Formula, Space group, System, Method, Result
Zn4Ca3, "C2/m, monoclinic", "Zn-site In (In_Zn) (8-fold site), 1/20 substitution", PBEsol, "near-Fermi-level density of states (DOS, window half-width ≈ 0.4 eV) 0.671 states/eV per atom"
FeCoPtNi, I-4m2, "(100) surface, 5.5 Å film", HISS, largest on-site spin moment 3.454 μ_B
NaLi2Sb, Fm-3m, "(110) surface, 16.7 Å film", r²SCAN, CBM depth below vacuum 2.6 eV
V2Mg2CaO8, "R3m, rhombohedral", -, HSE06, average volume per atom 12 A^3/atom